Simulation summary

| crystal | system | theory | remark | initial-state O 1s core-level binding energy shift relative to the O average in the defect-free film [eV] | defect-induced initial-state shift in the O 1s binding energy of the same atom [eV] |
|---|---|---|---|---|---|
| low-density a-InGaZnO4 model with ρ = 4.75 g·cm⁻³ | O atom (bonded to 4 Zn; 3.62 Å from the defect) at an O vacancy (charge +2; the missing O was bonded to 1 In and 2 Ga; nearest metals In at 2.5 Å, Ga at 2.6 Å, Ga at 2.8 Å, Zn at 3.3 Å and Zn at 3.3 Å) | r2SCAN | not checked against measurements; a learned potential made the glass; without the cell's charged background, about 0.2 eV higher per unit of positive charge; with the core hole its sign may differ | 0.18 | 0.24 |
| amorphous In-Ga-O with In:Ga = 3:1 | O atom (bonded to 3 In; 3.48 Å from the defect) at an O vacancy (charge 0; the missing O was bonded to 3 In and 1 Ga; nearest metals Ga at 1.5 Å, In at 1.8 Å, In at 2.4 Å, In at 3.3 Å and Ga at 3.3 Å) | r2SCAN | not checked against measurements; a learned potential made the glass; with the core hole its sign may differ | 0.11 | 0.01 |